Simulation summary

Crystal, Symmetry, System, Method, Remark, Result
beta-Ga2O3, C2/m, "Ca on Ga's site next to a vacancy of Ga, on the Ga site with 4 O neighbours at a mean 1.84 Å and the Ga site with 4 O neighbours at a mean 1.84 Å, net spin 4 μB at charge +2 and 3 μB at charge +1, in a metastable form at charge +1", DD-r2SCAN, "it has rearranged away from the named sites; one charge is never the lowest (negative U); the same atoms are lower as another defect; the spin is unsure; from an extrapolated curve; such barriers missed their lab check, and real ones can be far lower", classical electron capture barrier at charge +2 from the configuration coordinate diagram 1.11 eV
a Ge dangling bond (backed by two Si and one Ge) near the interface of SiO2 on relaxed Si0.5Ge0.5(001), -, "0.5 Å into the Si0.5Ge0.5 from interface 2, total charge 0, reaction: Ge-H + H′2 → Ge-H′ + HH′", r²SCAN, one path at one site in one model; only H's modes are counted; the same calculation in HSE06 missed its lab check, "vibrational zero-point term in the forward activation barrier for ¹H -0.022 eV; ΔE_ZPE‡ (forward, D) -0.016 eV; change in reverse barrier height due to zero-point energy, H case -0.021 eV; ZPE(transition state) − ZPE(final state) for deuterium -0.015 eV; ΔZPE of reaction for H -0.002 eV; reaction ZPE change, products minus reactants, with D -0.001 eV"
substitutional Pt at the Ni site 0.1 Å below the Ni/Si-terminated NiSi(010) surface, -, "crystal axes b, a, c in order of increasing length", r2SCAN+rVV10 on rescaled rev-vdW-DF2 geometries, the same calculation in rev-vdW-DF2 missed its lab check on pure metals, "formation energy of substitutional Pt on the Ni site, referenced to solid Pt and ferromagnetic solid Ni -0.64 eV; energy change on moving the impurity to this site from an equivalent site 5.0 Å below the surface -0.37 eV"
WN, "Pm-3m, no. 221", "one C atom captured by the W monovacancy, C with 5 neighboring W, incl. vacancy formation, μ_C from CH4 with H2 released, μ_W from pure W", r2SCAN+rVV10 on rescaled r2SCAN geometries, not checked against measurements, energy of solution ΔE_sol (ZPE not included) 4.58 eV; solution energy with zero-point vibrational energy (ZPVE) evaluated at the r2SCAN level 4.04 eV
reactant complex (RC) for the insertion reaction SiH(CH3)3 + GeH2 → CH3Si(CH3)2GeH3 in the gas phase, -, multiplicity: singlet, PBE0-D3(BJ)//ωB97X-D3(BJ), not checked against measurements, ΔH(298 K) relative to separated reactants -66.0 kJ/mol
"Mg_2 on the (101) face of α-cristobalite SiO2, single silanol number 4.9 OH/nm²", -, "lowest-lying isomer found, unreacted with the support", HSE06+D3(BJ)//r2SCAN+rVV10, the same calculation in r2SCAN+rVV10 missed its lab check, cluster binding energy per atom vs. separated adatoms on the surface (positive = bound) 0.06 eV; dissociation energy for loss of one atom as an isolated adatom 0.12 eV; binding energy per atom relative to free atoms (positive = bound) 0.37 eV
amorphous indium zinc oxide with an atomic In:Zn ratio of 2:1, -, "In atom (bonded to 6 O; 3.87 Å from the defect) at an O vacancy holding one H (charge -1; as H on metal; the missing O was bonded to 3 In; nearest metals In at 1.7 Å, In at 1.9 Å, In at 2.2 Å, In at 3.3 Å and In at 3.7 Å)", LAK on r2SCAN geometries, "such values missed their lab check, which had only other elements; a learned potential made the glass; it may ionize in a larger cell; metals trap two of the electrons, and in HSE06 such forms are almost never as stable as charge +1", ¹¹⁵In quadrupole coupling C_Q (eQV_zz/h) -305 MHz
inward migration of H at the mixed Mo/Si-terminated (110) surface of tetragonal MoSi2, -, "1.9 H/nm², most stable site at depth ≤ 2.15 Å → most stable site at 2.15–4.3 Å depth", rev-vdW-DF2, not checked against measurements, overall activation energy (no ZPE) 0.58 eV; ZPE correction to Ea 0 eV; pre-exponential factor at 300 °C 8.7e+12 s⁻¹